Calculated properties

1. NaAgYInI₆ in R3, no. 146: DFT (PBEsol) lowest Γ-point phonon frequency excluding acoustic modes (imaginary reported as negative) 27.21 cm⁻¹
2. La₃Zn₂Ga in P4/mmm, no. 123: hybrid DFT (HSE06) lowest Γ-point phonon frequency excluding acoustic modes (imaginary reported as negative) 55.64 cm⁻¹
3. TiHfS₂Se₂ in P3̄m1, no. 164, at 6 GPa: r2SCAN+D3(BJ) lowest Γ-point phonon frequency excluding acoustic modes (imaginary reported as negative) 44.06 cm⁻¹
4. ordered AlP₀.₂As₀.₈ in R3m, no. 160: DFT (r2SCAN) lowest Γ-point phonon frequency excluding acoustic modes (imaginary reported as negative) 56.60 cm⁻¹, average κ_L at 300 K 61.97 W m⁻¹ K⁻¹, 300 K lattice thermal conductivity (LTC) transverse to the c axis 69.76 W m⁻¹ K⁻¹, isotropic average of the lattice thermal conductivity tensor at 300 K in the absence of isotopic disorder 61.97 W m⁻¹ K⁻¹
5. ordered Sn₀.₇₅Si₀.₂₅O₂ in Cmmm, no. 65: DFT (PBEsol) lowest Γ-point phonon frequency excluding acoustic modes (imaginary reported as negative) 119.3 cm⁻¹, average κ_L at 300 K 22.89 W m⁻¹ K⁻¹, isotropic average of the lattice thermal conductivity tensor at 300 K in the absence of isotopic disorder 23.74 W m⁻¹ K⁻¹
6. TaGa₂Al₃ in P4̄m2, no. 115, on the lattice of HfGa2Al3: SevenNet-0 (machine-learned potential) lowest Γ-point phonon frequency excluding acoustic modes (imaginary reported as negative) 63.02 cm⁻¹
7. HfTiNbN₃ in I4mm, no. 107, at 3 GPa: DFT (r2SCAN) lowest Γ-point phonon frequency excluding acoustic modes (imaginary reported as negative) 129.9 cm⁻¹
8. Sr2CaZn in P4mm: SevenNet-0 (machine-learned potential) lowest Γ-point phonon frequency excluding acoustic modes (imaginary reported as negative) 47.35 cm⁻¹